Formula, System, Method, Remark, Result
gaseous GeH3Ph, name: phenylgermane, binary-encounter-Bethe (BEB) theory on G0W0 levels//ωB97X-D3(BJ), not checked against measurements, "electron-impact ionization rate coefficient (Maxwellian electrons, kT = 2 eV) 5.9e-16 m³/s; electron-impact ionization rate coefficient (Maxwellian electrons, kT = 3 eV) 4.5e-15 m³/s; electron-impact ionization rate coefficient (Maxwellian electrons, kT = 5 eV) 2.8e-14 m³/s; electron-impact ionization rate coefficient (Maxwellian electrons, kT = 10 eV) 1.4e-13 m³/s"
gaseous ZnCl(O2CH), name: chloro(formato)zinc, binary-encounter-Bethe (BEB) theory on Hartree-Fock orbitals with an ωB97M-V threshold, not checked against measurements, "electron-impact ionization rate coefficient (Maxwellian electrons, kT = 2 eV) 1.1e-16 m³/s"
gaseous WBr6, name: tungsten hexabromide, binary-encounter-Bethe (BEB) theory on G0W0 levels//ωB97X-D3(BJ), not checked against measurements, "electron-impact ionization rate coefficient (Maxwellian electrons, kT = 2 eV) 1.2e-15 m³/s; electron-impact ionization rate coefficient (Maxwellian electrons, kT = 3 eV) 9.6e-15 m³/s; electron-impact ionization rate coefficient (Maxwellian electrons, kT = 5 eV) 5.8e-14 m³/s; electron-impact ionization rate coefficient (Maxwellian electrons, kT = 10 eV) 2.7e-13 m³/s"
gaseous SnH2(OH2), name: aquadihydridotin, binary-encounter-Bethe (BEB) theory on G0W0 levels//ωB97X-D3(BJ), not checked against measurements, "electron-impact ionization rate coefficient (Maxwellian electrons, kT = 2 eV) 7.8e-16 m³/s; electron-impact ionization rate coefficient (Maxwellian electrons, kT = 3 eV) 4.4e-15 m³/s; electron-impact ionization rate coefficient (Maxwellian electrons, kT = 5 eV) 2.1e-14 m³/s; electron-impact ionization rate coefficient (Maxwellian electrons, kT = 10 eV) 7.9e-14 m³/s"
gaseous WCp2H2, name: bis(cyclopentadienyl)dihydridotungsten, binary-encounter-Bethe (BEB) theory on G0W0 levels//ωB97X-D3(BJ), not checked against measurements, "electron-impact ionization rate coefficient (Maxwellian electrons, kT = 2 eV) 2.8e-15 m³/s; electron-impact ionization rate coefficient (Maxwellian electrons, kT = 3 eV) 1.4e-14 m³/s; electron-impact ionization rate coefficient (Maxwellian electrons, kT = 5 eV) 6.5e-14 m³/s; electron-impact ionization rate coefficient (Maxwellian electrons, kT = 10 eV) 2.7e-13 m³/s"
gaseous Si(OMe)2(OiPr), name: isopropoxodimethoxosilicon, binary-encounter-Bethe (BEB) theory on G0W0 levels//ωB97X-D3(BJ), not checked against measurements, "electron-impact ionization rate coefficient (Maxwellian electrons, kT = 2 eV) 5.1e-16 m³/s; electron-impact ionization rate coefficient (Maxwellian electrons, kT = 3 eV) 4e-15 m³/s; electron-impact ionization rate coefficient (Maxwellian electrons, kT = 5 eV) 2.7e-14 m³/s; electron-impact ionization rate coefficient (Maxwellian electrons, kT = 10 eV) 1.5e-13 m³/s"
gaseous Ir(Me-amd)(C2H4), "name: (N,N'-dimethylacetamidinato)(ethylene)iridium", binary-encounter-Bethe (BEB) theory on G0W0 levels//ωB97X-D3(BJ), not checked against measurements, "electron-impact ionization rate coefficient (Maxwellian electrons, kT = 2 eV) 3e-15 m³/s; electron-impact ionization rate coefficient (Maxwellian electrons, kT = 3 eV) 1.5e-14 m³/s; electron-impact ionization rate coefficient (Maxwellian electrons, kT = 5 eV) 6.5e-14 m³/s; electron-impact ionization rate coefficient (Maxwellian electrons, kT = 10 eV) 2.6e-13 m³/s"
gaseous CoI2, name: cobalt diiodide, binary-encounter-Bethe (BEB) theory on G0W0 levels//ωB97X-D3(BJ), not checked against measurements, "electron-impact ionization rate coefficient (Maxwellian electrons, kT = 2 eV) 6.5e-16 m³/s; electron-impact ionization rate coefficient (Maxwellian electrons, kT = 3 eV) 4.9e-15 m³/s; electron-impact ionization rate coefficient (Maxwellian electrons, kT = 5 eV) 2.8e-14 m³/s; electron-impact ionization rate coefficient (Maxwellian electrons, kT = 10 eV) 1.2e-13 m³/s"